DFT results

| formula | case | theory | remark | result |
|---|---|---|---|---|
| near-interfacial V_O defect with one N atom added, a-La2O3 on a-SiO2 | within non-crystalline La2O3, 0.5 Å from interface no. 1 | HISS | one site in one model; the glass itself may hold the carrier; includes a wider rearrangement of the stack; the same calculation in HSE06 missed its lab check | (+3/+2) charge transition level above the VBM of amorphous La2O3 0.55 eV |
| V_O defect in the interface region of a-La2O3 on a-HfO2 | site in the amorphous La2O3 film, 4.9 Å off interface 1, CN = 4 (La) | HSE06 | one site in one model; the glass itself may hold the carrier; this method missed its lab check | (0/-1) charge transition level above the VBM of amorphous La2O3 4.38 eV; trap level (0/-1) below E_C of a-La2O3 0.35 eV; (0/-1) charge transition level above the VBM of amorphous HfO2 5.09 eV; trap level (0/-1) below E_C of a-HfO2 0.47 eV; (-1/-2) charge transition level above the VBM of amorphous La2O3 4.57 eV; trap level (-1/-2) below E_C of a-La2O3 0.16 eV |